Calculated properties

MACE-MPA-0 (machine-learned potential) gives a neutral oxygen monovacancy (V_O) (site 2 of 3) in Na₄SnO₃ (P1) (32-atom supercell, referenced to the pure elements) an energy of formation of 4.04 eV.
MACE-MPA-0+D3(BJ) (machine-learned potential) predicts that a neutral native aluminum interstitial (Alᵢ) in AuAlC₂N₄ (C2/m) (24-atom supercell, referenced to the pure elements) has an energy of formation of 0.31 eV.
GGA-PBEsol predicts that a neutral Co vacancy in TaNbCo4 (F-43m) (24-atom cell, from the pure elements) has an energy of formation of 2.32 eV.
GGA-PBE gives a neutral niobium monovacancy (V_Nb) in Ti₂NbCN₂ (P3m1) (24-atom supercell, referenced to the pure elements) an energy of formation of 3.20 eV.
GGA-PBE gives a neutral tantalum monovacancy (V_Ta) in wolframite-type indium tantalate (24-atom supercell, referenced to the pure elements) an energy of formation of 17.59 eV.
WC gives a neutral Li vacancy (site 1 of 4) in Li12WMoN8 (P-4m2) (44-atom cell, from the pure elements) (remark: doubtful: it includes the strain energy of another functional's geometry) an energy of formation of 3.34 eV.
rev-vdW-DF2 gives a neutral oxygen monovacancy (V_O) (3-fold site) in H₄CdZnO₄ (P2/m) (30-atom supercell, referenced to the pure elements) an energy of formation of 3.23 eV.
SevenNet-0 (machine-learned potential) gives a neutral tungsten monovacancy (V_W) in W₂Nb₂AsP₃ (Fmm2) (24-atom supercell, referenced to the pure elements) an energy of formation of 0.51 eV.
MACE-MPA-0 (machine-learned potential) predicts that a neutral phosphorus antisite on the indium site (P_In) in cubic indium phosphide (F-43m) (indium-rich, 32 atoms/cell) has an energy of formation of 2.12 eV.
GGA-PBE predicts that a neutral S vacancy in W2SSe3 (P3m1) (24-atom cell, from the pure elements) (remark: doubtful: it includes the strain energy of another functional's geometry) has an energy of formation of 3.14 eV.
MACE-MPA-0 (machine-learned potential) predicts that a neutral sulfur antisite on the selenium site (S_Se) in a sheet of ordered GaSe₀.₅S₀.₅ (32-atom supercell, referenced to the pure elements) has an energy of formation of -0.11 eV.
MACE-MPA-0+D3(BJ) (machine-learned potential) gives the neutral oxygen interstitial (Oᵢ) in InGa₂Al₃As₆ (P1) (24-atom supercell, referenced to the pure elements) an energy of formation of -1.71 eV.
r²SCAN gives a neutral native magnesium interstitial (Mgᵢ) in wurtzite magnesium oxide (P6₃mc) (oxygen-rich, 36 atoms/cell) an energy of formation of 11.41 eV.
MACE-MPA-0 (machine-learned potential) predicts that a neutral titanium monovacancy (V_Ti) (site 1 of 3) in Ti₄Mo₄C₅ (Cm) (26-atom supercell, referenced to the pure elements) has an energy of formation of 4.46 eV.
GGA-PBE gives a neutral molybdenum monovacancy (V_Mo) (next to 3 C) in Mo₄AlCP₂ (P-3m1) (32-atom supercell, referenced to the pure elements) an energy of formation of 0.70 eV.
r²SCAN predicts that a neutral gallium antisite on the scandium site (Ga_Sc) (site 2 of 2) in ordered Sc₀.₇₅Ga₀.₂₅N (P4/mmm) (32-atom supercell, referenced to the pure elements) has an energy of formation of 4.51 eV.